Simulation summary

Task: estimate the r2SCAN result for strontium aluminate (Pnma).
Answer: formation energy -3.16 eV per atom
In the lab, SrAl2O4 (SOL-A) shows a formation enthalpy of -559.4 kcal/mol (298 K).

Task: estimate the r²SCAN+rVV10 result for AgNbO(SeO3)2 (Cmcm).
Answer: electron mass within layers 1.1 m_e, electron density of states mass 3.9 m_e, effective density of conduction states at 300 K 1.9e+20 per cm³, distance to the next conduction band 0.01 eV, hole mass 6.0 m_e and hole mass within layers 4.1 m_e